crystal	space group	functional	remark	net magnetization [μB/atom]
Al35NbN36	P3m1	r²SCAN	the magnetic order is undecided	0.03
orthorhombic Sr2C2O	Pnma, No. 62	r²SCAN	-	0.00
cubic CaCdO2	Fd-3m, No. 227	HSE	-	0.00
tetragonal SrSc39O5N35	P4/m, No. 83	r²SCAN	-	0.00
tetragonal LiTa3Ru4	I4/mmm, No. 139	r²SCAN	-	0.00
Bi12HfO20	I23	r²SCAN	-	0.00
rhombohedral K3NaLa4O8	R3m, No. 160	r²SCAN	-	0.00
rhombohedral MoSi62Sb	R3m, No. 160	r²SCAN	the magnetic order is undecided	0.02
hexagonal Co4SiSb2	P63/mmc, No. 194	r²SCAN	-	0.00
monoclinic Cu3Te2	P21/m, No. 11	r²SCAN	-	0.00
orthorhombic LiBe2BS4	Pmn21, No. 31	HSE	-	0.00
orthorhombic CuCl2	Cmc21, No. 36	HSE06+D3	-	0.00
LiBaCaNbO5	P4/nmm	HSE	-	0.00
ScNb2C2	R-3m	r²SCAN	-	0.00
trigonal Li2V7S8	P-3m1, No. 164	r²SCAN	-	0.00
tetragonal Li3NdOSe2	P4/nmm, No. 129	r2SCAN+rVV10	4f moments left out	0.00